r²SCAN+rVV10 gives the band of the O-H stretch of weakly hydrogen-bonded OH bonded to Si (one mode per cell) at the reacting site before the step O-SiMe3* + MgCp2 → O-Mg(C5H5)* + Si(C5H5)Me3 (earlier: SiMe3(NMe2) binds at O-H and loses NMe2 as HNMe2) on low-cristobalite SiO2(101) (single-silanol coverage: 4.9 nm⁻²) (cell covering 1.6 square nanometres) (remark: not checked against measurements) an infrared intensity (per cell, field normal to the surface) of 1.7 km/mol.